DFT results

orthorhombic Cu3PtPd4 [#51] | r2SCAN | permittivity at 633 nm (ε1) -12 | permittivity at 633 nm (ε2) 20